Simulation summary

Task: estimate the HSE06 hybrid DFT result for the complex formed by a Ga-on-As antisite and Li in an interstitial position in cubic gallium arsenide (in its lowest form at each charge) (remark: the spin is unsure).
Answer: hydrostatic strain-induced shift in formation energy for charge state q = +1 at ΔV/V = -1.5%, with EF at the valence band maximum 106 meV, hydrostatic strain-induced shift in formation energy for charge state q = +1 at ΔV/V = +1.5%, with EF at the valence band maximum -108 meV, change in defect formation energy at +2% biaxial strain in the (001) plane, most favorable orientation, charge state +1, Fermi level at the VBM -81 meV, E_form(ε = -1%) − E_form(ε = 0), uniaxial σ ∥ [110], q = +1, EF = EV, lowest-energy orientation 44 meV and E_form(ε = +1%) − E_form(ε = 0), uniaxial σ ∥ [110], q = +1, EF = EV, lowest-energy orientation -34 meV

Task: estimate the HSE06 hybrid DFT result for an Au dopant on a Zn site in wurtzite zinc oxide (in its lowest form at each charge) (remark: not checked against measurements).
Answer: hydrostatic strain-induced shift in formation energy for charge state q = +1 at ΔV/V = -1.5%, with EF at the valence band maximum 165 meV, hydrostatic strain-induced shift in formation energy for charge state q = +1 at ΔV/V = +1.5%, with EF at the valence band maximum -166 meV, strain-induced shift in formation energy under -2% in-plane biaxial strain on (001), q = +1, EF = E_VBM 466 meV, strain-induced shift in formation energy under +2% in-plane biaxial strain on (001), q = +1, EF = E_VBM -475 meV, E_form(ε = -1%) − E_form(ε = 0), uniaxial σ ∥ [100], q = +1, EF = EV, lowest-energy orientation 57 meV and E_form(ε = +1%) − E_form(ε = 0), uniaxial σ ∥ [100], q = +1, EF = EV, lowest-energy orientation -99 meV

Q: What does HSE06 hybrid DFT give for the complex formed by a F dopant on an O site and a Lu dopant on a Hf site in monoclinic hafnium oxide (space group P2_1/c) (in its lowest form at each charge) (remark: the supercell may bias an open shell's anisotropy; not checked against measurements)?
A: The hydrostatic strain-induced shift in formation energy for charge state q = -1 at ΔV/V = -1.5%, with EF at the valence band maximum is 150 meV, the hydrostatic strain-induced shift in formation energy for charge state q = -1 at ΔV/V = +1.5%, with EF at the valence band maximum is -130 meV, the strain-induced shift in formation energy under -2% in-plane biaxial strain on (001), q = -1, EF = E_VBM is 268 meV, the strain-induced shift in formation energy under +2% in-plane biaxial strain on (001), q = -1, EF = E_VBM is -254 meV, the ΔE^f (q = -1, EF = Ev, σ ∥ [100], ε = -1%) is 97 meV and the ΔE^f (q = -1, EF = Ev, σ ∥ [100], ε = +1%) is -96 meV.

Q: What does HSE06 hybrid DFT give for the complex formed by a Cd dopant on a Ga site and a S dopant on a N site in wurtzite gallium nitride (space group P6_3mc) (in its lowest form at each charge) (remark: not checked against measurements)?
A: The ΔEf (q = 0) at a hydrostatic volume change ΔV/V0 = -1.5% is 376 meV, the ΔEf (q = 0) at a hydrostatic volume change ΔV/V0 = +1.5% is -366 meV, the change in defect formation energy at -2% biaxial strain in the (001) plane for charge state 0 is 725 meV, the change in defect formation energy at +2% biaxial strain in the (001) plane for charge state 0 is -721 meV, the formation enthalpy change of the defect in charge state 0 with uniaxial loading along [100] to -1% strain, preferred orientation is 110 meV and the formation enthalpy change of the defect in charge state 0 with uniaxial loading along [100] to +1% strain, preferred orientation is -147 meV.

Q: What does HSE06 hybrid DFT give for the complex formed by an Al dopant on a Si site and an O vacancy defect in hafnon (hafnium silicate) (in its lowest form at each charge) (remark: the supercell may bias an open shell's anisotropy; not checked against measurements)?
A: The ΔEf (q = 0) at a hydrostatic volume change ΔV/V0 = -1.5% is 28 meV, the ΔEf (q = 0) at a hydrostatic volume change ΔV/V0 = +1.5% is -40 meV, the change in defect formation energy at -2% biaxial strain in the (001) plane for charge state 0 is -45 meV, the change in defect formation energy at +2% biaxial strain in the (001) plane for charge state 0 is -12 meV, the formation enthalpy change of the defect in charge state 0 with uniaxial loading along [100] to -1% strain, preferred orientation is -11 meV and the formation enthalpy change of the defect in charge state 0 with uniaxial loading along [100] to +1% strain, preferred orientation is -10 meV.

Task: estimate the HSE06 hybrid DFT result for the complex formed by a La dopant on a Ca site and a F vacancy defect in fluorite calcium fluoride (in its lowest form at each charge) (remark: the supercell may bias an open shell's anisotropy; not checked against measurements).
Answer: hydrostatic strain-induced shift in formation energy for charge state q = -1 at ΔV/V = -1.5%, with EF at the valence band maximum 151 meV, hydrostatic strain-induced shift in formation energy for charge state q = -1 at ΔV/V = +1.5%, with EF at the valence band maximum -149 meV, change in defect formation energy at -2% biaxial strain in the (001) plane, most favorable orientation, charge state -1, Fermi level at the VBM 208 meV, change in defect formation energy at +2% biaxial strain in the (001) plane, most favorable orientation, charge state -1, Fermi level at the VBM -426 meV, E_form(ε = -1%) − E_form(ε = 0), uniaxial σ ∥ [110], q = -1, EF = EV, lowest-energy orientation 28 meV and E_form(ε = +1%) − E_form(ε = 0), uniaxial σ ∥ [110], q = -1, EF = EV, lowest-energy orientation -54 meV

Q: What does HSE06 hybrid DFT give for the complex formed by a Mg dopant on a Zr site and a Ti dopant on a Zr site in monoclinic zirconia (in its lowest form at each charge) (remark: not checked against measurements)?
A: The hydrostatic strain-induced shift in formation energy for charge state q = -2 at ΔV/V = -1.5%, with EF at the valence band maximum is -63 meV, the hydrostatic strain-induced shift in formation energy for charge state q = -2 at ΔV/V = +1.5%, with EF at the valence band maximum is 85 meV, the strain-induced shift in formation energy under -2% in-plane biaxial strain on (001), q = -2, EF = E_VBM is -52 meV, the strain-induced shift in formation energy under +2% in-plane biaxial strain on (001), q = -2, EF = E_VBM is 63 meV, the ΔE^f (q = -2, EF = Ev, σ ∥ [100], ε = -1%) is 50 meV and the ΔE^f (q = -2, EF = Ev, σ ∥ [100], ε = +1%) is -45 meV.

Q: What does HSE06 hybrid DFT give for a substitutional S impurity in diamond-cubic germanium (in its lowest form at each charge)?
A: The hydrostatic strain-induced shift in formation energy for charge state q = +1 at ΔV/V = -1.5%, with EF at the valence band maximum is 33 meV, the hydrostatic strain-induced shift in formation energy for charge state q = +1 at ΔV/V = +1.5%, with EF at the valence band maximum is -35 meV, the change in defect formation energy at -2% biaxial strain in the (001) plane, most favorable orientation, charge state +1, Fermi level at the VBM is 131 meV, the change in defect formation energy at +2% biaxial strain in the (001) plane, most favorable orientation, charge state +1, Fermi level at the VBM is 93 meV, the E_form(ε = -1%) − E_form(ε = 0), uniaxial σ ∥ [110], q = +1, EF = EV, lowest-energy orientation is 74 meV and the E_form(ε = +1%) − E_form(ε = 0), uniaxial σ ∥ [110], q = +1, EF = EV, lowest-energy orientation is 19 meV.

Q: What does HSE06 hybrid DFT give for a Cd dopant on a Ge site in rutile germanium dioxide (in its lowest form at each charge) (remark: not checked against measurements)?
A: The hydrostatic strain-induced shift in formation energy for charge state q = -2 at ΔV/V = -1.5%, with EF at the valence band maximum is 379 meV, the hydrostatic strain-induced shift in formation energy for charge state q = -2 at ΔV/V = +1.5%, with EF at the valence band maximum is -366 meV, the strain-induced shift in formation energy under -2% in-plane biaxial strain on (001), q = -2, EF = E_VBM is 636 meV, the strain-induced shift in formation energy under +2% in-plane biaxial strain on (001), q = -2, EF = E_VBM is -504 meV, the ΔE^f (q = -2, EF = Ev, σ ∥ [100], ε = -1%) is 88 meV and the ΔE^f (q = -2, EF = Ev, σ ∥ [100], ε = +1%) is -70 meV.

Task: estimate the HSE06 hybrid DFT result for a Re dopant on an In site in zinc-blende indium phosphide (in its lowest form at each charge).
Answer: hydrostatic strain-induced shift in formation energy for charge state q = +1 at ΔV/V = -1.5%, with EF at the valence band maximum -76 meV, hydrostatic strain-induced shift in formation energy for charge state q = +1 at ΔV/V = +1.5%, with EF at the valence band maximum 74 meV, strain-induced shift in formation energy under -2% in-plane biaxial strain on (001), q = +1, EF = E_VBM -27 meV, strain-induced shift in formation energy under +2% in-plane biaxial strain on (001), q = +1, EF = E_VBM 216 meV, ΔE^f (q = +1, EF = Ev, σ ∥ [110], ε = -1%) 27 meV and ΔE^f (q = +1, EF = Ev, σ ∥ [110], ε = +1%) 55 meV

Task: estimate the HSE06 hybrid DFT result for the complex formed by a Ge dopant on a Si site and a Hf dopant on a Si site in β-silicon nitride (in its lowest form at each charge) (remark: the pair may not be bound; not checked against measurements).
Answer: ΔEf (q = 0) at a hydrostatic volume change ΔV/V0 = -1.5% 392 meV, ΔEf (q = 0) at a hydrostatic volume change ΔV/V0 = +1.5% -384 meV, change in defect formation energy at -2% biaxial strain in the (001) plane for charge state 0 644 meV, change in defect formation energy at +2% biaxial strain in the (001) plane for charge state 0 -698 meV, formation enthalpy change of the defect in charge state 0 with uniaxial loading along [100] to -1% strain, preferred orientation 64 meV and formation enthalpy change of the defect in charge state 0 with uniaxial loading along [100] to +1% strain, preferred orientation -158 meV

Q: What does HSE06 hybrid DFT give for the complex formed by a P dopant on a Si site and a S dopant on an O site in quartz (silica) (space group P3_221) (in its lowest form at each charge) (remark: not checked against measurements)?
A: The hydrostatic strain-induced shift in formation energy for charge state q = +1 at ΔV/V = -1.5%, with EF at the valence band maximum is 24 meV, the hydrostatic strain-induced shift in formation energy for charge state q = +1 at ΔV/V = +1.5%, with EF at the valence band maximum is -18 meV, the strain-induced shift in formation energy under -2% in-plane biaxial strain on (001), q = +1, EF = E_VBM is 63 meV, the strain-induced shift in formation energy under +2% in-plane biaxial strain on (001), q = +1, EF = E_VBM is -30 meV, the E_form(ε = -1%) − E_form(ε = 0), uniaxial σ ∥ [100], q = +1, EF = EV, lowest-energy orientation is -14 meV and the E_form(ε = +1%) − E_form(ε = 0), uniaxial σ ∥ [100], q = +1, EF = EV, lowest-energy orientation is -21 meV.

Task: estimate the HSE06 hybrid DFT result for the complex formed by a substitutional Al impurity and a substitutional Si impurity in diamond (carbon) (in its lowest form at each charge).
Answer: hydrostatic strain-induced shift in formation energy for charge state q = +1 at ΔV/V = -1.5%, with EF at the valence band maximum 669 meV, hydrostatic strain-induced shift in formation energy for charge state q = +1 at ΔV/V = +1.5%, with EF at the valence band maximum -658 meV, change in defect formation energy at -2% biaxial strain in the (001) plane, most favorable orientation, charge state +1, Fermi level at the VBM 1699 meV, change in defect formation energy at +2% biaxial strain in the (001) plane, most favorable orientation, charge state +1, Fermi level at the VBM -1311 meV, E_form(ε = -1%) − E_form(ε = 0), uniaxial σ ∥ [110], q = +1, EF = EV, lowest-energy orientation 275 meV and E_form(ε = +1%) − E_form(ε = 0), uniaxial σ ∥ [110], q = +1, EF = EV, lowest-energy orientation -473 meV

Task: estimate the HSE06 hybrid DFT result for Cd on Ga's site next to Si on Ga's site in zinc-blende GaP (space group F-43m) (in its lowest form at each charge) (remark: not checked against measurements).
Answer: ΔEf (q = 0) at a hydrostatic volume change ΔV/V0 = -1.5% 37 meV, ΔEf (q = 0) at a hydrostatic volume change ΔV/V0 = +1.5% -37 meV, formation energy relative to the unstrained crystal at -2% biaxial strain in the (001) plane, most stable orientation, defect charge 0 43 meV, formation energy relative to the unstrained crystal at +2% biaxial strain in the (001) plane, most stable orientation, defect charge 0 -76 meV, formation enthalpy change of the defect in charge state 0 with uniaxial loading along [110] to -1% strain, preferred orientation 10 meV and formation enthalpy change of the defect in charge state 0 with uniaxial loading along [110] to +1% strain, preferred orientation -20 meV

Task: estimate the HSE06 hybrid DFT result for the complex formed by a C dopant on an As site and a Te dopant on an As site in zinc-blende aluminum arsenide (in its lowest form at each charge) (remark: not checked against measurements).
Answer: ΔEf (q = 0) at a hydrostatic volume change ΔV/V0 = -1.5% -138 meV, ΔEf (q = 0) at a hydrostatic volume change ΔV/V0 = +1.5% 132 meV, formation energy relative to the unstrained crystal at -2% biaxial strain in the (001) plane, most stable orientation, defect charge 0 -204 meV, formation energy relative to the unstrained crystal at +2% biaxial strain in the (001) plane, most stable orientation, defect charge 0 164 meV, formation enthalpy change of the defect in charge state 0 with uniaxial loading along [110] to -1% strain, preferred orientation -50 meV and formation enthalpy change of the defect in charge state 0 with uniaxial loading along [110] to +1% strain, preferred orientation 33 meV

Q: What does GGA-PBEsol give for a substitutional Sc impurity in Nb (niobium) (space group Im-3m) (remark: this method makes the host too soft in shear; a doubtful electronic state; this method missed its lab check)?
A: The ΔEf at a hydrostatic volume change ΔV/V0 = -1.5% is 57 meV, the ΔEf at a hydrostatic volume change ΔV/V0 = +1.5% is -60 meV, the formation energy relative to the unstrained crystal at -2% biaxial strain in the (110) plane is 39 meV, the formation energy relative to the unstrained crystal at +2% biaxial strain in the (110) plane is -33 meV, the formation energy change ΔE_form (uniaxial stress ∥ [100], -1% strain) is 11 meV and the formation energy change ΔE_form (uniaxial stress ∥ [100], +1% strain) is -13 meV.

Task: estimate the HSE06 hybrid DFT result for Al on Zn's site next to Al on Zn's site in zinc-blende ZnS (space group F-43m) (in its lowest form at each charge) (remark: the pair may not be bound; not checked against measurements).
Answer: hydrostatic strain-induced shift in formation energy for charge state q = +2 at ΔV/V = -1.5%, with EF at the valence band maximum 45 meV, hydrostatic strain-induced shift in formation energy for charge state q = +2 at ΔV/V = +1.5%, with EF at the valence band maximum -43 meV, change in defect formation energy at -2% biaxial strain in the (001) plane, most favorable orientation, charge state +2, Fermi level at the VBM 155 meV, change in defect formation energy at +2% biaxial strain in the (001) plane, most favorable orientation, charge state +2, Fermi level at the VBM 136 meV, E_form(ε = -1%) − E_form(ε = 0), uniaxial σ ∥ [110], q = +2, EF = EV, lowest-energy orientation 93 meV and E_form(ε = +1%) − E_form(ε = 0), uniaxial σ ∥ [110], q = +2, EF = EV, lowest-energy orientation 37 meV

Task: estimate the HSE06 hybrid DFT result for the complex formed by a Si-on-C antisite and F in an interstitial position in 4H-silicon carbide (in its lowest form at each charge) (remark: not checked against measurements).
Answer: hydrostatic strain-induced shift in formation energy for charge state q = +1 at ΔV/V = -1.5%, with EF at the valence band maximum 489 meV, hydrostatic strain-induced shift in formation energy for charge state q = +1 at ΔV/V = +1.5%, with EF at the valence band maximum -478 meV, strain-induced shift in formation energy under -2% in-plane biaxial strain on (001), q = +1, EF = E_VBM 1055 meV, strain-induced shift in formation energy under +2% in-plane biaxial strain on (001), q = +1, EF = E_VBM -844 meV, E_form(ε = -1%) − E_form(ε = 0), uniaxial σ ∥ [100], q = +1, EF = EV, lowest-energy orientation 249 meV and E_form(ε = +1%) − E_form(ε = 0), uniaxial σ ∥ [100], q = +1, EF = EV, lowest-energy orientation -169 meV

Task: estimate the HSE06 hybrid DFT result for the complex formed by a N dopant on an O site and a N dopant on an O site in B1 magnesium oxide (in its lowest form at each charge) (remark: the supercell may bias an open shell's anisotropy; not checked against measurements).
Answer: hydrostatic strain-induced shift in formation energy for charge state q = -1 at ΔV/V = -1.5%, with EF at the valence band maximum 112 meV, hydrostatic strain-induced shift in formation energy for charge state q = -1 at ΔV/V = +1.5%, with EF at the valence band maximum -110 meV, change in defect formation energy at -2% biaxial strain in the (001) plane, most favorable orientation, charge state -1, Fermi level at the VBM 116 meV, change in defect formation energy at +2% biaxial strain in the (001) plane, most favorable orientation, charge state -1, Fermi level at the VBM -238 meV, E_form(ε = -1%) − E_form(ε = 0), uniaxial σ ∥ [110], q = -1, EF = EV, lowest-energy orientation -39 meV and E_form(ε = +1%) − E_form(ε = 0), uniaxial σ ∥ [110], q = -1, EF = EV, lowest-energy orientation -129 meV

Q: What does HSE06 hybrid DFT give for Hf on Al's site next to N on O's site in alpha-Al2O3 (space group R-3c) (in its lowest form at each charge) (remark: not checked against measurements)?
A: The ΔEf (q = 0) at a hydrostatic volume change ΔV/V0 = -1.5% is 302 meV, the ΔEf (q = 0) at a hydrostatic volume change ΔV/V0 = +1.5% is -292 meV, the change in defect formation energy at -2% biaxial strain in the (001) plane for charge state 0 is 713 meV, the change in defect formation energy at +2% biaxial strain in the (001) plane for charge state 0 is -659 meV, the formation enthalpy change of the defect in charge state 0 with uniaxial loading along [100] to -1% strain, preferred orientation is 112 meV and the formation enthalpy change of the defect in charge state 0 with uniaxial loading along [100] to +1% strain, preferred orientation is -125 meV.

Task: estimate the HSE06 hybrid DFT result for the complex formed by a La dopant on a Zr site and a W dopant on a Hf site in HfZrO4 (HZO) (space group Pc) (an ordered alloy, in its lowest form at each charge) (remark: not checked against measurements).
Answer: hydrostatic strain-induced shift in formation energy for charge state q = +1 at ΔV/V = -1.5%, with EF at the valence band maximum 196 meV, hydrostatic strain-induced shift in formation energy for charge state q = +1 at ΔV/V = +1.5%, with EF at the valence band maximum -218 meV, strain-induced shift in formation energy under -2% in-plane biaxial strain on (001), q = +1, EF = E_VBM 357 meV, strain-induced shift in formation energy under +2% in-plane biaxial strain on (001), q = +1, EF = E_VBM -481 meV, ΔE^f (q = +1, EF = Ev, σ ∥ [100], ε = -1%) 92 meV and ΔE^f (q = +1, EF = Ev, σ ∥ [100], ε = +1%) -103 meV

Q: What does HSE06 hybrid DFT give for the complex formed by a N dopant on an O site and a Si dopant on an Al site in rhombohedral lanthanum aluminate (space group R-3c) (in its lowest form at each charge) (remark: rough, as the host's stress is far from linear; the supercell may bias an open shell's anisotropy; not checked against measurements)?
A: The hydrostatic strain-induced shift in formation energy for charge state q = +1 at ΔV/V = -1.5%, with EF at the valence band maximum is -45 meV, the hydrostatic strain-induced shift in formation energy for charge state q = +1 at ΔV/V = +1.5%, with EF at the valence band maximum is 43 meV, the strain-induced shift in formation energy under +2% in-plane biaxial strain on (001), q = +1, EF = E_VBM is 174 meV, the E_form(ε = -1%) − E_form(ε = 0), uniaxial σ ∥ [100], q = +1, EF = EV, lowest-energy orientation is 32 meV and the E_form(ε = +1%) − E_form(ε = 0), uniaxial σ ∥ [100], q = +1, EF = EV, lowest-energy orientation is 16 meV.

Q: What does HSE06 hybrid DFT give for the complex formed by a C dopant on an O site and a Ga dopant on an In site in c-indium oxide (in its lowest form at each charge) (remark: the supercell may bias an open shell's anisotropy; not checked against measurements)?
A: The hydrostatic strain-induced shift in formation energy for charge state q = +3 at ΔV/V = -1.5%, with EF at the valence band maximum is 226 meV, the hydrostatic strain-induced shift in formation energy for charge state q = +3 at ΔV/V = +1.5%, with EF at the valence band maximum is -248 meV, the change in defect formation energy at -2% biaxial strain in the (001) plane, most favorable orientation, charge state +3, Fermi level at the VBM is 80 meV, the change in defect formation energy at +2% biaxial strain in the (001) plane, most favorable orientation, charge state +3, Fermi level at the VBM is -444 meV, the E_form(ε = -1%) − E_form(ε = 0), uniaxial σ ∥ [110], q = +3, EF = EV, lowest-energy orientation is -22 meV and the E_form(ε = +1%) − E_form(ε = 0), uniaxial σ ∥ [110], q = +3, EF = EV, lowest-energy orientation is -102 meV.

Q: What does HSE06 hybrid DFT give for the complex formed by an Al dopant on a Sn site and a Sb dopant on a Sn site in rutile tin dioxide (in its lowest form at each charge) (remark: not checked against measurements)?
A: The ΔEf (q = 0) at a hydrostatic volume change ΔV/V0 = -1.5% is -211 meV, the ΔEf (q = 0) at a hydrostatic volume change ΔV/V0 = +1.5% is 198 meV, the change in defect formation energy at -2% biaxial strain in the (001) plane for charge state 0 is -282 meV, the change in defect formation energy at +2% biaxial strain in the (001) plane for charge state 0 is 205 meV, the formation enthalpy change of the defect in charge state 0 with uniaxial loading along [100] to -1% strain, preferred orientation is -25 meV and the formation enthalpy change of the defect in charge state 0 with uniaxial loading along [100] to +1% strain, preferred orientation is 26 meV.

Task: estimate the HSE06 hybrid DFT result for N on O's site next to P on Si's site in ZrSiO4 (space group I41/amd) (in its lowest form at each charge) (remark: the supercell may bias an open shell's anisotropy; not checked against measurements).
Answer: hydrostatic strain-induced shift in formation energy for charge state q = +1 at ΔV/V = -1.5%, with EF at the valence band maximum 12 meV, hydrostatic strain-induced shift in formation energy for charge state q = +1 at ΔV/V = +1.5%, with EF at the valence band maximum -12 meV, strain-induced shift in formation energy under -2% in-plane biaxial strain on (001), q = +1, EF = E_VBM 76 meV, strain-induced shift in formation energy under +2% in-plane biaxial strain on (001), q = +1, EF = E_VBM -72 meV, E_form(ε = -1%) − E_form(ε = 0), uniaxial σ ∥ [100], q = +1, EF = EV, lowest-energy orientation 4 meV and E_form(ε = +1%) − E_form(ε = 0), uniaxial σ ∥ [100], q = +1, EF = EV, lowest-energy orientation -32 meV

Task: estimate the HSE06 hybrid DFT result for Al on Ga's site next to Mg on Ga's site in beta-Ga2O3 (space group C2/m) (in its lowest form at each charge) (remark: the supercell may bias an open shell's anisotropy; not checked against measurements).
Answer: hydrostatic strain-induced shift in formation energy for charge state q = +1 at ΔV/V = -1.5%, with EF at the valence band maximum 27 meV, hydrostatic strain-induced shift in formation energy for charge state q = +1 at ΔV/V = +1.5%, with EF at the valence band maximum -33 meV, strain-induced shift in formation energy under -2% in-plane biaxial strain on (001), q = +1, EF = E_VBM 25 meV, strain-induced shift in formation energy under +2% in-plane biaxial strain on (001), q = +1, EF = E_VBM 52 meV, ΔE^f (q = +1, EF = Ev, σ ∥ [100], ε = -1%) -4 meV and ΔE^f (q = +1, EF = Ev, σ ∥ [100], ε = +1%) 7 meV